Calculated properties

compound  symmetry  case  functional  remark  result
WMoTe4  P-6m2  -  r²SCAN+rVV10  -  density 8.52 g/cm³; energy above competing phases 15 meV/atom; cohesive energy 4.26 eV/atom
Co2GeAs3  P21  -  r²SCAN  the magnetic order is undecided  largest atomic moment 0.62 μB; magnetisation 0.00 T; size of the spin polarisation at Fermi level 0.00 %; lead of parallel spins over the best other order -1 meV per magnetic atom
RbNaCu2O4  Pnma, No. 62  -  r²SCAN  -  shear modulus 18 GPa; Young's modulus 46 GPa
CsAc3Sb2S2  R-3m, No. 166  -  the study of doping limits (r²SCAN+rVV10, against HSE06's band edges)  -  p-type doping limit above the valence-band top 0.13 eV; n-type doping limit below the conduction-band bottom -0.83 eV
ZnMoTeO6  P2_12_12, No. 18  (001) face  the study of adsorption in HSE06+D4 (starting from r²SCAN+rVV10's structures)  -  adsorption energy of H by HSE06+D4 -0.09 eV
Y2AlSiSe4  P-3m1, No. 164  -  HSE  -  volume 28.4 Å³/atom
Sc3Ti3C5  Cm, No. 8  -  GGA-PBEsol  -  density 4.16 g/cm³; energy above competing phases 62 meV/atom; states at Fermi level 0.32 per eV per atom
Hf4Nb8InSi12Sb8Te4  Cmmm  -  r²SCAN+rVV10  -  net magnetic moment 0.00 μB/atom
Mg31Zn8RuO40  P4/mmm, No. 123  -  r²SCAN  -  density 4.45 g/cm³; energy above competing phases 36 meV/atom; cohesive energy 4.93 eV/atom
Sc3ZrP4  C2/m, No. 12  (31-1) face  r²SCAN  -  work function 3.93 eV
BaPtO2  Pnma, No. 62  -  r²SCAN  -  density 7.81 g/cm³; cohesive energy 5.16 eV/atom
SrBi2O4  P4_2/mbc, No. 135  -  r²SCAN+rVV10  -  formation energy -1.77 eV/atom
Lu3YN4  P63/mmc  (0001) surface  r²SCAN  -  surface energy 1.09 J/m2
CoNi2  P-3m1  (01-12) surface  r²SCAN  -  surface energy 2.42 J/m2
LaErO3  P3m1, No. 156  -  r²SCAN  4f moments left out  net magnetic moment 0.00 μB/atom
LiCa2IBr2ClF  P2_1/m, No. 11  (101) face  r²SCAN+rVV10  -  surface energy 0.18 J/m2